Simulation summary

formula  symmetry  system  theory  remark  result
Ga7AlSe5S3  P3m1  -  HSE06+D3(BJ)  -  calculated largest gap near E<sub>F</sub> 1.968 eV; calculated occupied-unoccupied gap 1.968 eV
Y<sub>2</sub>Al<sub>3</sub>Si<sub>2</sub>  C2/m  Hf<sub>Y</sub> center, substitution level 1/8  HSE06 hybrid DFT  -  density of electronic states g(E) within roughly 0.4 eV on either side of the Fermi level 0.227 states/eV per atom
SnZnSe<sub>2</sub>  P6<sub>3</sub>mc  2D sheet, 2-layer slab  HISS  doubtful  ionization potential (IP) 7.0 eV
In<sub>2</sub>Cu<sub>2</sub>Sn  C2/c  -  PET-MAD-S 1.6 (machine-learned potential)  without LO-TO splitting  highest optical phonon frequency at Γ 217 cm^-1
LaBiO<sub>3</sub>(10-11) surface  R-3  d<sub>slab</sub> = 10.2 Å  HSE03  -  EA 2.6 eV
Li<sub>2</sub>NbF<sub>6</sub>(10-10) surface  P-31m  d<sub>slab</sub> = 4.3 Å  HSE06 hybrid DFT  -  density of electronic states g(E) within roughly 0.2 eV on either side of the Fermi level 0.550 states/eV per atom
Ta<sub>2</sub>RuFe<sub>3</sub>(10-10) surface  P6<sub>3</sub>/mmc  d<sub>slab</sub> = 8.2 Å  HSE12  -  net spin moment 1.4 μB/atom
Hf<sub>2</sub>MoPtSi<sub>2</sub>(100) surface  Pmn2<sub>1</sub>  d<sub>slab</sub> = 11.1 Å  HSE06 hybrid DFT  -  density of electronic states g(E) within roughly 0.2 eV on either side of the Fermi level 0.369 states/eV per atom
Ni<sub>2</sub>CuIn<sub>2</sub>(10-10) surface  P-3m1  d<sub>slab</sub> = 14.3 Å  r2SCAN meta-GGA  -  density of electronic states g(E) within roughly 0.2 eV on either side of the Fermi level 0.560 states/eV per atom
CsSnF<sub>2</sub>Br(010) surface  Cm  d<sub>slab</sub> = 10.7 Å  HSE06 hybrid DFT  -  EA 2.1 eV
Li<sub>2</sub>H<sub>4</sub>O<sub>2</sub>BrI  Pmm2  neutral V<sub>H</sub> center (site 1 of 2), 40-atom supercell, referenced to the pure elements  DFT (PBEsol)  -  E<sub>form</sub> 2.3 eV
CsNaHgTe2  C2/m  As substituting for Te, 1 in 12  HISS  -  calculated largest gap near E<sub>F</sub> 1.436 eV; calculated occupied-unoccupied gap 1.436 eV; total magnetic moment per cell 1 μB; largest atomic spin magnetic moment 0.436 μB
Li<sub>2</sub>AgAsSe<sub>3</sub>S  Cm  -  PET-MAD-S 1.6 (machine-learned potential)  -  E<sub>form</sub> -0.6 eV/atom
Ba<sub>3</sub>Al<sub>2</sub>Sn<sub>2</sub>(100) surface  Immm  d<sub>slab</sub> = 11.4 Å  BEEF-vdW  -  workfunction 3.3 eV
sodalite-type tetracalcium trialuminate  -  Sb<sub>Ca</sub> center, substitution level 1/8  DFT-LDA  doubtful: it includes the strain energy of another functional's geometry  energy of substitution 6.3 eV
RuIrO<sub>4</sub>  I4<sub>1</sub>md  -  r2SCAN meta-GGA  -  density of electronic states g(E) within roughly 0.4 eV on either side of the Fermi level 0.457 states/eV per atom; VRH shear modulus G 107.9 GPa; VRH-averaged elastic modulus E 288.2 GPa; mixing enthalpy with respect to P42/mnm RuO<sub>2</sub> and P42/mnm IrO<sub>2</sub> -12.78 meV per atom; VRH Poisson's ratio 0.336; longitudinal wave velocity of the polycrystalline aggregate 6.810 km s⁻¹